Simulation summary

crystal  system  functional  remark  energy relative to the wurtzite phase [meV per formula unit]
lithium and gallium co-doped ZnO, hexagonal BN-like polymorph with planarity enforced, 25% and 25% of cation sites respectively  stress-free, one quasi-random Zn24Li12Ga12O48 cell  LDA  not checked against measurements  71.1
zinc blende ZnO with Li on 25% of the cation sites and B on 25% of the cation sites  stress-free, one quasi-random Zn24Li12B12O48 cell  HSE06 on r2SCAN+rVV10 geometries  not checked against measurements  13.6
indium and lanthanum co-doped AlN, rocksalt phase, at 8.33% and 8.33% of the cation sites, respectively  stress-free, one quasi-random Al40In4La4N48 cell  r2SCAN+rVV10  this method missed its lab check  504.5
layered hexagonal ZnS alloyed with Cd (41.7% of the cation sublattice), flat layers imposed  stress-free, one quasi-random Zn28Cd20S48 cell  PBEsol  not checked against measurements  272.9